DFT results

tetragonal Al6AuBa [P4/mmm], neutral vacancy on the aluminum sublattice (V(Al)) (9-fold site), supercell size: 32 atoms; HSE12s+SOC; density of states within about 0.4 eV of the Fermi energy: 0.252 states/eV per atom
tetragonal RuMoNb6 [I4/mmm], gold on the ruthenium site (Au(Ru)), 1 out of 4; HSE; density of states within about 0.4 eV of the Fermi energy: 0.570 states/eV per atom
triclinic Pt5B2 [P-1], neutral interstitial boron (B(i)), supercell size: 28 atoms; r²SCAN; density of states within about 0.4 eV of the Fermi energy: 0.322 states/eV per atom
trigonal molybdenum mononitride [P3m1], germanium on the molybdenum site (Ge(Mo)), 1 out of 18; r²SCAN; density of states within about 0.4 eV of the Fermi energy: 0.504 states/eV per atom
trigonal PtPdRuO6 [P312]; HLE17; density of states within about 0.4 eV of the Fermi energy: 0.331 states/eV per atom; spin polarization near E_F: -95.05 %; largest atomic spin magnetic moment: 1.542 μB
orthorhombic Co9WNbTa [Amm2]; optB86b-vdW; density of states within about 0.4 eV of the Fermi energy: 0.941 states/eV per atom
monoclinic Cu5AsSe6 [C2/m]; r²SCAN; density of states within about 0.4 eV of the Fermi energy: 0.470 states/eV per atom
hexagonal W3NbS6Se2 [P-6m2]; rev-vdW-DF2; density of states within about 0.4 eV of the Fermi energy: 0.230 states/eV per atom
Ti5Te4 [I4/m], Mn substituting for Ti (12-fold site), 20% Mn; PBEsol+SOC; density of states within about 0.4 eV of the Fermi energy: 0.759 states/eV per atom; M_tot per cell: 1.608 μB; largest atomic spin magnetic moment: 2.045 μB; highest atom-resolved orbital moment m_L in absolute value: 0.019 μB
tetragonal ZrMg14Ca [P4/mmm], neutral antisite calcium on the magnesium sublattice (Ca(Mg)) (site 4 of 5), supercell size: 32 atoms; GGA-PBEsol; density of states within about 0.4 eV of the Fermi energy: 0.604 states/eV per atom
orthorhombic Rh2PtCdO6 [Cmmm], neutral antisite platinum on the rhodium sublattice (Pt(Rh)), supercell size: 30 atoms; HSE; density of states within about 0.4 eV of the Fermi energy: 0.325 states/eV per atom
AlB2-type VB2 [P6/mmm], Co substituting for V, 25% Co; r²SCAN; density of states within about 0.4 eV of the Fermi energy: 0.433 states/eV per atom